Calculated properties

TiSi(010) surface in Cmcm, film thickness 9.3 Å by DFT-HSE06 (remark: doubtful: it includes the strain energy of another functional's geometry) → surface energy per unit area 2.04 J m-2
Sc4IrCo2 in R-3m by DFT-HSE06 → theoretical electronic band gap 0.00 eV
Sc3PdGe3(100) surface in C2/m, film thickness 9.5 Å by DFT-PBEsol → density of electronic states g(E) within roughly 0.2 eV on either side of the Fermi level 0.675 states/eV per atom
Pd5Se8 in I-4m2, neutral palladium vacancy (V_Pd) (6-fold site), supercell size: 26 atoms by DFT-PBEsol (remark: doubtful: it relaxed to a cell whose proportions differ from the given one's by over 8%) → density of electronic states g(E) within roughly 0.4 eV on either side of the Fermi level 0.486 states/eV per atom
V2MnCo9 in P4/mmm by MACE-MPA-0 (machine-learned potential) → formation energy from the elements -0.10 eV/atom
Ca6Mg2O in Fm-3m, phosphorus dopant on an oxygen site (P_O), sublattice concentration 1/4 by DFT-PBEsol → substitutional energy 3.43 eV
Na5MoNO4 in Cmcm, C substituting for N, 1 in 4 by DFT-r2SCAN → net spin magnetic moment per cell 1 μ_B
Ag4CuZn5 in P4/mmm, (110) surface, 8.4 Å film by DFT-HSE06 (remark: doubtful) → density of electronic states g(E) within roughly 0.2 eV on either side of the Fermi level 0.184 states/eV per atom
Hf4GaSnN2 in P-6m2, neutral gallium-on-hafnium antisite (Ga_Hf) (site 1 of 2), supercell size: 32 atoms by DFT-HSE06 → density of electronic states g(E) within roughly 0.4 eV on either side of the Fermi level 0.301 states/eV per atom
Ta2W2SSe7 in Pm, In substituting for W (next to 2 S and 4 Se), 1 in 8 by r²SCAN+rVV10 → cell parameter a 5.865 angstrom, cell parameter along the b axis 3.399 angstrom, c-axis length 12.93 angstrom, mean distance between the dopant and its 6 nearest neighbours 2.708 angstrom, relative change in volume per atom 1.870 %
In3NPSb in Cm, neutral antimony vacancy (V_Sb) (site 2 of 2), 36-atom cell, μ_i = μ_i(pure element) by DFT-PBEsol → formation energy E_f 0.50 eV
TeSe2 in C2, neutral lithium interstitial (Li_i), supercell size: 24 atoms by vdW-DF-C09 → theoretical E_gap (HOMO-LUMO) 0.000 eV